We ran r2SCAN+rVV10//rev-vdW-DF2 on the splitting of adsorbed SiH2 into adsorbed SiH and one hydrogen adatom on the silicon-terminated (210) face of TiSi (axis lengths b < c < a) (remark: the same calculation in rev-vdW-DF2 missed its lab check) and found that its reaction barrier measured from the adsorbed reactant is 0.66 eV.